Computed values

MgCdO2 in R-3m, (10-17) surface, ending in half a plane of O over Cd, from the bulk band edges; DFT-HSE06; electron affinity (EA) 3.28 eV